Calculated properties

Crystal, Space group, Functional, E_form [eV per atom]
BaAgAs, P63/mmc, r²SCAN, -0.95